{"compound": "Si-Br cleavage reaction between the OH⁻ anion and halogen-etched silicon in aqueous media (cluster model: Si(SiH3)3-Br)", "system": "2 further explicit waters, etchant at 1 mol/L, direct path with no adduct", "method": "PBE0-D3(BJ)/SMD//B3LYP-D4", "remark": "this method missed its lab check; rough, as its top isn't a saddle", "Gibbs energy barrier at 25 °C (largest rise from the reactants or any minimum reached first) [kJ/mol]": 40.2, "log10 of the Eyring rate per bond in s⁻¹ (25 °C, 1 mol/L of etchant)": 5.8}
{"compound": "the aqueous cleavage of the Ti-N bond of Ti(OH)3-NH2 (a cluster model of the oxidised surface of a nitride of Ti) by HO2⁻ (keeping its O-O bond)", "system": "3 further explicit waters, etchant at 1 mol/L, a path on which the metal first binds the new group", "method": "ωB97M-V/C-PCM//B3LYP-D4", "remark": "this method missed its lab check; the metal has fewer neighbors than in many solids, so may react far more easily than its film; the metal may hold too few waters; ωB97M-V's barriers on metals are below measured ones", "Gibbs energy barrier at 25 °C (largest rise from the reactants or any minimum reached first) [kJ/mol]": 26.2, "log10 of the Eyring rate per bond in s⁻¹ (25 °C, 1 mol/L of etchant)": 8.2}